Compound, Symmetry, Functional, r2SCAN high-frequency relative permittivity
H3 Li1 Mg1, R3c, r²SCAN, 3.61